DFT results

Compound, Space group, System, Theory, Remark, γ_surf [J m-2]
Sc₂PBi(112̄0) surface, R3m, 3.7 Å thick, DFT (LDA), doubtful: it includes the strain energy of another functional's geometry, 1.0